Computed values

With RPBE on r2SCAN geometries, we obtain for dissolved Ti in RhSi in Pnma (rich limits set by the pure elements or spontaneous vacancies, ignoring other compounds) (remark: the same calculation in r2SCAN missed its lab check; this route is in doubt) an equilibrium activation energy Q for diffusion via Rh vacancies in the Rh-rich limit, measured from its lowest-energy site of 6.77 eV and an activation energy for Rh-vacancy-mediated diffusion at equilibrium under Si-rich conditions, referenced to the most stable site of 3.60 eV.